{"formula": "Cu5Pd5Y2", "sg": "Pmmm, orthorhombic", "case": "platinum dopant on a palladium site (next to 4 Cu, 5 Pd and 3 Y), on 1 of 10 sublattice sites", "xc": "HSE", "substitutional energy [eV]": -0.27}
{"formula": "Zr3ScY2N6 (0 1 0) surface", "sg": "C2/m, monoclinic", "case": "9.8 Å thin film", "xc": "r²SCAN+SOC", "electronic DOS in a window of about ±0.2 eV centered on the Fermi energy [states/eV per atom]": 0.450}